First-principles data

Task: estimate the MACE-MPA-0+D3(BJ) (machine-learned potential) result for ordered chalcopyrite ZnSnP2.
Answer: enthalpy of formation -0.17 eV per atom
As measured, ZnSnP2 (I-42d) has a formation enthalpy of -86.6 kJ/mol.

Task: estimate the PW91 result for Cu4Al3 in C2/m (remark: doubtful: it includes the strain energy of another functional's geometry).
Answer: enthalpy of formation -0.15 eV per atom

Task: estimate the PBEsol result for vacancy-ordered double perovskite Cs2TeCl6 in Fm-3m.
Answer: enthalpy of formation -1.39 eV per atom

Task: estimate the PET-OMat-S (machine-learned potential) result for an ultrathin sheet of AlB3N4.
Answer: enthalpy of formation -0.99 eV per atom

Q: What does RPBE give for Cu2InAlO4 in P-6m2 (remark: doubtful: it includes the strain energy of another functional's geometry)?
A: The enthalpy of formation is -1.31 eV per atom.

Q: What does PBE give for AlAs?
A: The enthalpy of formation is -0.49 eV per atom.
In experiments on it, the formation enthalpy is -27.8 kcal/mol (298 K).

Task: estimate the LDA result for rhombohedral ScSbSeTe2 in No. 160 (remark: doubtful: it includes the strain energy of another functional's geometry).
Answer: enthalpy of formation -0.79 eV per atom

Q: What does PBE give for antifluorite Li2Te?
A: The enthalpy of formation is -1.04 eV per atom.
Experimentally, it has a formation enthalpy of -85 kcal/mol (298 K).